Crystal	Symmetry	Case	Theory	Remark	Midgap formation energy [eV]
chalcostibite CuS2Sb	-	V_Cu, optimal growth conditions for forming the defect	r2SCAN+rVV10 with HSE06 band edges	further charges may be stable	0.18
AsP5	Cm	S on P's site, site 2a at 0.26 0 0.14, in the growth that favours it most	r2SCAN+rVV10 with HSE06 band edges	-	1.03